Simulation summary

Crystal; Space group; Method; Result
Sr2CuN; Cmcm; r2SCAN; "unscreened Drude plasma frequency ħω_p 1.52 eV; smallest principal Drude plasma energy ħω_p 0.30 eV; lowest bulk plasmon energy 0.48 eV; width of the transparent region above the plasmon frequency 0.20 eV; αs (opaque sample) 57 %; daylight transmittance of a 10 nm film 42 %"
tetragonal CrPt8; I4/mmm; r2SCAN; "unscreened Drude plasma frequency ħω_p 6.47 eV; Q_LSP (−ε′/ε″) at 633 nm 0.72; αs (opaque sample) 24 %; daylight transmittance of a 10 nm film 17 %; bandwidth of hyperbolic dispersion 0.00 eV; average interband dielectric loss factor ε″ over the 800–2500 nm band 55"
monoclinic MoRhPt6; C2/m; r2SCAN; "unscreened Drude plasma frequency ħω_p 3.55 eV; smallest principal Drude plasma energy ħω_p 3.37 eV; Q_LSP (−ε′/ε″) at 633 nm 0.65; αs (opaque sample) 24 %; daylight transmittance of a 10 nm film 11 %; bandwidth of hyperbolic dispersion 0.00 eV"
tetragonal Sr2Pd4Zn3Sn; P-4m2; r2SCAN; "unscreened Drude plasma frequency ħω_p 4.59 eV; smallest principal Drude plasma energy ħω_p 3.64 eV; lowest bulk plasmon energy 10.79 eV; Q_LSP (−ε′/ε″) at 633 nm 0.84; αs (opaque sample) 31 %; daylight transmittance of a 10 nm film 37 %"
orthorhombic Y4Ni3Zn; Pmm2; r2SCAN; "unscreened Drude plasma frequency ħω_p 3.29 eV; smallest principal Drude plasma energy ħω_p 2.04 eV; lowest bulk plasmon energy 13.00 eV; Q_LSP (−ε′/ε″) at 633 nm 0.27; αs (opaque sample) 38 %; daylight transmittance of a 10 nm film 27 %"
tetragonal SrMg2In2; I4/mmm; r2SCAN; "unscreened Drude plasma frequency ħω_p 4.90 eV; lowest bulk plasmon energy 10.84 eV; Q_LSP (−ε′/ε″) at 633 nm 0.60; αs (opaque sample) 41 %; daylight transmittance of a 10 nm film 30 %; bandwidth of hyperbolic dispersion 0.00 eV"
CaAu2AlSi; I-4m2; r2SCAN; "unscreened Drude plasma frequency ħω_p 5.91 eV; smallest principal Drude plasma energy ħω_p 5.31 eV; lowest bulk plasmon energy 13.60 eV; Q_LSP (−ε′/ε″) at 633 nm 0.32; αs (opaque sample) 35 %; daylight transmittance of a 10 nm film 26 %"
tetragonal Ca2Ni7GaP3; I-4m2; r2SCAN; "unscreened Drude plasma frequency ħω_p 3.57 eV; smallest principal Drude plasma energy ħω_p 1.04 eV; lowest bulk plasmon energy 17.06 eV; Q_LSP (−ε′/ε″) at 633 nm 0.28; αs (opaque sample) 43 %; daylight transmittance of a 10 nm film 31 %"
Ni3PtAl4; P4/mmm; r2SCAN; "unscreened Drude plasma frequency ħω_p 6.61 eV; smallest principal Drude plasma energy ħω_p 6.18 eV; lowest bulk plasmon energy 19.19 eV; αs (opaque sample) 37 %; daylight transmittance of a 10 nm film 41 %; bandwidth of hyperbolic dispersion 0.00 eV"
orthorhombic Ba4Nb14O23; Cmmm; r2SCAN; "unscreened Drude plasma frequency ħω_p 1.98 eV; smallest principal Drude plasma energy ħω_p 1.06 eV; lowest bulk plasmon energy 13.34 eV; αs (opaque sample) 64 %; daylight transmittance of a 10 nm film 43 %; bandwidth of hyperbolic dispersion 0.17 eV"
Cu6As; R-3m; r2SCAN; "unscreened Drude plasma frequency ħω_p 6.37 eV; smallest principal Drude plasma energy ħω_p 6.28 eV; lowest bulk plasmon energy 14.73 eV; Q_LSP (−ε′/ε″) at 633 nm 0.18; αs (opaque sample) 35 %; daylight transmittance of a 10 nm film 22 %"
tetragonal Ca2IrPd3Si4; P-4m2; r2SCAN; "unscreened Drude plasma frequency ħω_p 4.74 eV; smallest principal Drude plasma energy ħω_p 3.06 eV; lowest bulk plasmon energy 17.37 eV; Q_LSP (−ε′/ε″) at 633 nm 0.55; αs (opaque sample) 37 %; daylight transmittance of a 10 nm film 31 %"